Simulation summary

Q: What does r²SCAN give for the (001) surface of Ti3Rh (space group Cmcm) (4.4 Å film)?
A: The surface energy γ is 2.1 J m⁻².

Q: What does r²SCAN give for a substitutional silver impurity at the antimony site in Hf4SbAs2P (space group P-6m2) (substitution level 1/4)?
A: The density of electronic states g(E) within roughly 0.4 eV on either side of the Fermi level is 0.356 states/eV per atom.

Q: What does r²SCAN give for TaRu3Si2 (space group P4/mmm)?
A: The cell length a is 2.916 angstrom, the c lattice constant is 9.477 angstrom, the mass density is 11.14 g/cc, the mean nearest-neighbour distance is 2.539 angstrom and the mean Ru–neighbor distance (13 nearest neighbors) is 2.718 angstrom.

Q: What does PBEsol give for a neutral Al vacancy in InGa2AlSb4 (space group P-42m) (32-atom cell, from the pure elements)?
A: The E_f is 2.1 eV.

Task: estimate the PBEsol+DMFT result for Sr2ZrMnO6 (space group Fm-3m) (remark: not the ground state).
Answer: largest long-lived d-shell local moment in the paramagnetic state 2.937 Bohr magnetons and instantaneous d-shell moment (maximum over sites) 3.140 Bohr magnetons

Q: What does PBEsol give for a film, in (0001) orientation, of Co2AlGe2 (roughly 9 angstroms thick, using the ordered phase's crystallographic axes)?
A: The density of electronic states g(E) within roughly 0.2 eV on either side of the Fermi level is 0.433 states/eV per atom.

Task: estimate the r²SCAN+D3(BJ)-ATM result for a substitutional tungsten impurity at the tantalum site in CuTa2O6 (copper(II) tantalate) (space group Immm) (substitution level 1/8).
Answer: substitution energy E_sub 2.4 eV

Task: estimate the HSE06 result for Ba3Zn2P4(010) (space group C2/m) (film 8.6 angstroms in thickness).
Answer: EA 2.3 eV

Task: estimate the BLYP result for CaCuIn2(010) (space group Cmcm) (film 10.6 angstroms in thickness).
Answer: electron work function 2.6 eV

Task: estimate the r²SCAN result for NiBiTe(110) (space group Pmn21) (film 12.7 angstroms in thickness).
Answer: density of electronic states g(E) within roughly 0.2 eV on either side of the Fermi level 0.584 states/eV per atom

Q: What does optB88-vdW give for a substitutional lithium impurity at the nickel site in RhNi2Al3 (space group P4/mmm) (substitution level 1/8)?
A: The density of electronic states g(E) within roughly 0.4 eV on either side of the Fermi level is 0.371 states/eV per atom.

Q: What does PBEsol give for Pt4Cu3(100) (space group I4/mmm) (film 6.8 angstroms in thickness)?
A: The density of electronic states g(E) within roughly 0.2 eV on either side of the Fermi level is 0.958 states/eV per atom.

Task: estimate the rVV10 result for PtNi4Cu4(110) (space group I4/mmm) (film 10.7 angstroms in thickness) (remark: doubtful: it includes the strain energy of another functional's geometry).
Answer: surface energy γ 2.1 J m⁻²

Q: What does r²SCAN give for the (101) surface of BaCaPb (space group P4/nmm) (13.3 Å film)?
A: The surface energy γ is 0.8 J m⁻².

Task: estimate the r²SCAN result for a film, in (110) orientation, of Pd2InAl (thickness ~9 Å, Ga replacing the outermost Al atoms) (remark: doubtful).
Answer: density of electronic states g(E) within roughly 0.2 eV on either side of the Fermi level 0.351 states/eV per atom

Task: estimate the GW (G0W0 from HSE06) result for GaAl5As6 (space group C222).
Answer: theoretical widest band gap in the vicinity of the Fermi level 1.917 eV and theoretical highest occupied to lowest unoccupied eigenvalue gap 1.917 eV

Task: estimate the MN15 result for Mg3Cd5Se8 (space group Pm).
Answer: theoretical widest band gap in the vicinity of the Fermi level 3.415 eV and theoretical highest occupied to lowest unoccupied eigenvalue gap 3.415 eV

Q: What does PBEsol give for SrMnPdAs2 (space group I-4m2)?
A: The magnetization M is 0.7 μB/atom.

Task: estimate the r²SCAN+SOC result for the (100) surface of Ga5NAs4 (space group Imm2) (7.7 Å film).
Answer: ionization potential 5.4 eV

Q: What does optB88-vdW give for a substitutional iridium impurity at the ruthenium site in WRuNi2 (space group P4/mmm) (substitution level 1/8)?
A: The density of electronic states g(E) within roughly 0.4 eV on either side of the Fermi level is 0.778 states/eV per atom.

Task: estimate the TM result for CuAl6(001) (space group I4/mmm) (film 13.4 angstroms in thickness) (remark: doubtful: the k-mesh, or the interpolation on it, may be too coarse).
Answer: density of electronic states g(E) within roughly 0.2 eV on either side of the Fermi level 0.483 states/eV per atom

Q: What does BEEF-vdW give for FeBi2F8 (space group C2/m)?
A: The maximum local spin moment is 3.665 Bohr magnetons.

Q: What does PBEsol give for a substitutional sodium impurity at the lithium site in LiWF6 (space group Fm-3m) (substitution level 1/4) (remark: doubtful: the average over energy may be far from the value at the Fermi level itself, and can even change the other way)?
A: The density of electronic states g(E) within roughly 0.4 eV on either side of the Fermi level is 1.011 states/eV per atom.

Task: estimate the r²SCAN result for Sc3RuPt2 (space group P4/mmm).
Answer: density of electronic states g(E) within roughly 0.2 eV on either side of the Fermi level 0.332 states/eV per atom